According to DFT-PBEsol, Ir-doped Ru(0001) with 0.25 ML Ir substituted in the surface layer (remark: the added element's arrangement is assumed) has a workfunction of 5.29 eV.